First-principles data

RPBE gives a single Ir adatom at a close-packed step on vicinal V(110) (remark: the same calculation in r2SCAN+rVV10 missed its lab check on barriers) a hopping activation energy along the base of the step of 0.471 eV, an E_hop for descent over the step (from the upper edge) of 1.663 eV and an Ea for step descent by exchange (initial state at the upper step edge) of 0.397 eV.